Calculated properties

We ran HSE on GeP2 (germanium diphosphide) [Pa-3] (at 16 GPa) (remark: without LO-TO splitting) and found that its highest Γ-point phonon frequency is 543 cm-1.
When AgNCO [Cmcm] (-1% (100) biaxial strain) is calculated with HSE06+D3 (remark: doubtful: it relaxed to a cell whose proportions differ from the given one's by over 8%; without LO-TO splitting), the highest Γ-point phonon frequency is 2291 cm-1.
When Hf2GeS4Se2 [Cm] is calculated with r2SCAN+D3(BJ) (remark: without LO-TO splitting), the highest Γ-point phonon frequency is 360 cm-1.
We ran GGA-PBEsol on Au2Pd3Ca [P6/mmm] (remark: without LO-TO splitting) and found that its highest Γ-point phonon frequency is 262 cm-1.
We ran GGA-PBEsol on Rh2NiTi3 [P4/mmm] (remark: without LO-TO splitting) and found that its highest Γ-point phonon frequency is 264 cm-1.
We ran SevenNet-0 (machine-learned potential) on Ni2Sc3Hf [Fmm2] (remark: without LO-TO splitting) and found that its highest Γ-point phonon frequency is 179 cm-1.
When N2SeS2O2 [C2/c] (at 1 GPa) is calculated with HSE06+D3(BJ) (remark: without LO-TO splitting), the highest Γ-point phonon frequency is 1273 cm-1.
We ran r²SCAN on PtNiSb2 [P-3m1] (remark: without LO-TO splitting) and found that its highest Γ-point phonon frequency is 228 cm-1.
When V2HfB6 [P6/mmm] is calculated with GGA-PBEsol (remark: without LO-TO splitting), the highest Γ-point phonon frequency is 993 cm-1.
We ran HSE on B33 TiNi (-1.5% (001) biaxial strain) (remark: without LO-TO splitting) and found that its highest Γ-point phonon frequency is 268 cm-1.
When MoRuV6 [P4/mmm] is calculated with GGA-PBEsol (remark: without LO-TO splitting), the highest Γ-point phonon frequency is 317 cm-1.
When VTaCu6S8 [P-4m2] is calculated with r²SCAN (remark: without LO-TO splitting), the highest Γ-point phonon frequency is 455 cm-1.
When ScCuSnS3 [P21/m] (on the lattice of YCuSnS3) is calculated with r²SCAN (remark: without LO-TO splitting), the highest Γ-point phonon frequency is 288 cm-1.
We ran MACE-MPA-0 (machine-learned potential) on NiRu2W [P4/mmm] ([001] axis strained by +2%, remaining dimensions unchanged) (remark: without LO-TO splitting) and found that its highest Γ-point phonon frequency is 192 cm-1.
We ran PET-OMAD-S (machine-learned potential) on Ta2BP [P63/mmc] (remark: without LO-TO splitting) and found that its highest Γ-point phonon frequency is 667 cm-1.
We ran B3LYP on BeMg3STe3 [R3m] (remark: without LO-TO splitting) and found that its highest Γ-point phonon frequency is 391 cm-1.
When Hg2AsI2 [P-1] (at 6 GPa) is calculated with PET-MAD-S 1.6+D3(BJ) (machine-learned potential) (remark: without LO-TO splitting), the highest Γ-point phonon frequency is 264 cm-1.
When PtV7 [Im-3m] is calculated with MACE-MPA-0 (machine-learned potential) (remark: without LO-TO splitting), the highest Γ-point phonon frequency is 291 cm-1.
When Mo2InTlO8 [P-3m1] is calculated with HSE (remark: without LO-TO splitting), the highest Γ-point phonon frequency is 1009 cm-1.
When Mg6Ga3Si2Ge [C2] (-1.6% biaxial strain in the (001) plane) is calculated with r²SCAN (remark: without LO-TO splitting), the highest Γ-point phonon frequency is 358 cm-1.
We ran PET-OMat-S (machine-learned potential) on In3CuLa4 [Pmm2] ([010] axis strained uniaxially by +0.5%) (remark: without LO-TO splitting) and found that its highest Γ-point phonon frequency is 150 cm-1.
When ZnCdMgTe3 [R3m] is calculated with PET-OMAD-S (machine-learned potential) (remark: without LO-TO splitting), the highest Γ-point phonon frequency is 261 cm-1.
When AlB2-type Zn2Sc (-3% (0001) biaxial strain) is calculated with GGA-PBEsol (remark: without LO-TO splitting), the highest Γ-point phonon frequency is 260 cm-1.
We ran MACE-MPA-0 (machine-learned potential) on Pt6Ge2S [P-62m] (remark: doubtful: it relaxed to a cell whose proportions differ from the given one's by over 8%; without LO-TO splitting) and found that its highest Γ-point phonon frequency is 229 cm-1.
We ran PET-OMAD-S (machine-learned potential) on PtGe2 (platinum digermanide) [Pnnm] (+1% (001) biaxial strain) (remark: without LO-TO splitting) and found that its highest Γ-point phonon frequency is 234 cm-1.
We ran LDA on Sc4P3Se [Pm-3m] (remark: without LO-TO splitting) and found that its highest Γ-point phonon frequency is 331 cm-1.
When Ba6S5Te [C2/m] is calculated with rev-vdW-DF2 (remark: without LO-TO splitting), the highest Γ-point phonon frequency is 218 cm-1.
We ran optB88-vdW on PdPtTa2 [Cmmm] (+1.5% (001) biaxial strain) (remark: without LO-TO splitting) and found that its highest Γ-point phonon frequency is 182 cm-1.
When ordered Al0.75In0.25P0.25As0.25Sb0.5 [Amm2] is calculated with PBEsol+D3(BJ)-ATM (remark: without LO-TO splitting), the highest Γ-point phonon frequency is 396 cm-1.
When AgAu6 [P4/mmm] is calculated with HSE (remark: without LO-TO splitting), the highest Γ-point phonon frequency is 152 cm-1.
When B2 ruthenium monosilicide is calculated with vdW-DF-cx (remark: without LO-TO splitting), the highest Γ-point phonon frequency is 226 cm-1.
We ran LDA on Mg4RbP2As [P4/mmm] ([100] axis strained by +3.6%, remaining dimensions unchanged) (remark: without LO-TO splitting) and found that its highest Γ-point phonon frequency is 357 cm-1.